First-principles data

When Mn₂ZrAl in Fm-3m is calculated with r2SCAN, the bulk modulus is 86 GPa.